The initial uptake of (cyclopentadienyl)trimethoxohafnium with no inhibitor on bare Cu(111) versus hydroxylated monoclinic ZrO2(-111), with 4.5 bridging OH per nm² (precursor at 10 Pa) was studied in transition-state theory on rev-vdW-DF2//r2SCAN+rVV10 (no better than guessing on published processes) (remark: this method missed its lab check on sticking probabilities; first steps on ideal surfaces, not a film's selectivity; the limits are for a further step that takes 1 s or no time; this approach missed its lab check on selectivity; uptake on ZrO2 may be too high), where its lower limit of log10 of the uptake rate on Cu(111) over that on ZrO2 (150 °C) equals -7.9, its lower limit of log10 of the uptake rate on Cu(111) over that on ZrO2 (250 °C) equals -10.0, its lower limit of log10 of the uptake rate on Cu(111) over that on ZrO2 (350 °C) equals -11.3, its upper limit of log10 of the uptake rate on Cu(111) over that on ZrO2 (150 °C) equals -6.7, its upper limit of log10 of the uptake rate on Cu(111) over that on ZrO2 (250 °C) equals -7.0 and its upper limit of log10 of the uptake rate on Cu(111) over that on ZrO2 (350 °C) equals -7.1.